First-principles data

We ran rev-vdW-DF2 on the band of the antisymmetric C-H stretch of CH2 bonded to C and Si (mixed with the C-H stretch of CH2 bonded to two C; one mode per cell) at the reacting site before the step O-H* + O-Si(nPr)Cl2* → (O)2Si(nPr)Cl* + HCl (earlier: Si(nPr)Cl3 binds at O-H and loses Cl as HCl) on amorphous SiO2 surface model (OH coverage = 4.1 nm⁻²) (cell area 1.5 nm²) (remark: such values missed their lab check in r2SCAN+rVV10; one small patch, and a learned potential made the glass) and found that its harm. freq. is 2956 cm^-1.